Relaxed structures from a DFT study of the gas-phase ligand exchange TaH3(CH3O)2 + AlH3 → TaH4(CH3O) + AlH2(CH3O)

They can include metastable forms and fragments. Learned potentials proposed many of the starting structures.

A free molecule (1 C, 7 H, 1 O and 1 Ta atoms, singlet), relaxed in ωB97X-D3(BJ):
10
pbc="F F F"
Ta 1.223 -0.053 -0.606
C -1.578 0.428 0.714
H -2.4 0.756 0.061
H -1.703 -0.64 0.948
H -1.598 1.01 1.647
O -0.346 0.657 0.053
H 2.291 1.172 -1.385
H 1.906 -0.528 0.947
H 0.487 -1.067 -1.845
H 1.717 -1.735 -0.534

The products' complex (1 Al, 2 C, 12 H, 2 O and 1 Ta atoms, singlet), relaxed in ωB97X-D3(BJ):
18
pbc="F F F"
Ta -0.813 -0.282 -0.206
C -2.198 1.603 2.02
H -3.289 1.714 1.934
H -1.952 1.196 3.013
H -1.721 2.589 1.901
O -1.741 0.727 1.019
C 1.946 -1.894 -0.551
H 2.324 -2.152 -1.553
H 1.335 -2.716 -0.156
H 2.793 -1.7 0.125
O 1.139 -0.718 -0.644
H -1.996 -1.442 -0.745
H -0.663 -1.83 0.668
H -1.507 0.015 -1.796
Al 1.661 0.955 -1.222
H 2.607 1.61 -0.125
H 0.062 1.37 -0.916
H 2.011 0.955 -2.766

The reactants' complex (1 Al, 2 C, 12 H, 2 O and 1 Ta atoms, singlet), relaxed in ωB97X-D3(BJ):
18
pbc="F F F"
Ta -0.005 0.009 -0.025
C -1.851 2.633 -0.383
H -1.309 3.525 -0.732
H -2.739 2.481 -1.015
H -2.17 2.787 0.66
O -1.012 1.507 -0.473
C 1.619 -1.596 -2.306
H 2.43 -1.015 -2.771
H 0.992 -2.035 -3.097
H 2.053 -2.403 -1.696
O 0.836 -0.747 -1.501
H -0.565 0.287 1.812
H 1.349 0.706 0.877
H -1.245 -1.188 0.373
Al 0.226 -0.997 2.583
H 0.809 -1.391 1.044
H -0.802 -2.083 3.113
H 1.384 -0.481 3.536
